[DFT-HSE06] a regular Si-Si bond near the interface of SiO2 on Si0.75Ge0.25(001) strained to Si, 1.5 Å into the Si0.75Ge0.25 from interface 1, total charge 0, reaction: Si-Si + H2O → Si-OH + H-Si (remark: one path at one site in one model; a route with other bond changes is lower; more than one step, with one saddle converged; HSE06 and r2SCAN have different tops; not checked against measurements): forward activation energy = 2.88 eV, back-reaction barrier, Eb,rev = 2.82 eV
[harmonic transition-state theory on r2SCAN+rVV10//rev-vdW-DF2] MoBr2(a) → MoBr(a) + Br(a) on Si-terminated t-MoSi2(112) predosed to a coverage of 12.1 O atoms/nm², 1.24 nm² cell (remark: the same calculation in rev-vdW-DF2 missed its lab check on clean surfaces' barriers; the surface itself rearranges; the layer rearranges into a higher form than its reference, and a lower one may exist; the layer has a lower arrangement that the search missed; the saddle has no imaginary mode on a rigid slab; may include a further rebuilding of the surface): lg(k_rev/s⁻¹) at 300 °C, site-normalised, unit coverages = -1.3
[r2SCAN-D4//ωB97X-D3(BJ)] the gas-phase dissociative electron attachment e⁻ + MoCl4(thf)2 → MoCl3(thf)2 + Cl⁻, thf: tetrahydrofuran (remark: not checked against measurements): reaction threshold energy from thermochemistry at 0 K = -0.39 eV
[DFT-r2SCAN] interstitial nitrogen at the commensurate interface between Ru(0001) and silicon-terminated CoSi2(111), one solute atom per 0.86 nm², matched at 7:13 surface cells, rotated by 5.2°, Ru strained by 2% and 2% (remark: not checked against measurements; an idealized interface, with no sites tried inside the Ru; it has slipped into the other material's first layer): segregation energy from its most stable form, which pushes one Co off its site into an interstice, in bulk CoSi2 (negative if bound) (most stable site) = -0.62 eV